[r2SCAN+rVV10] Tl2LiKCl8 (space group I-4): conduction-band effective mass = 0.59 m₀